interstitially dissolved B in the subsurface region of TiSi(210) terminated by Si and Ti, axes b < c < a, 1.0 B atoms/nm², most stable site up to 2.15 Å deep; rev-vdW-DF2 (remark: run without spin, though it may be magnetic; a host atom moved far off its site); vibrational frequency of B in the fixed host (lowest of three modes) 312 cm⁻¹; vibrational frequency of B in the fixed host (middle of three modes) 425 cm⁻¹; vibrational frequency of B in the fixed host (highest of three modes) 627 cm⁻¹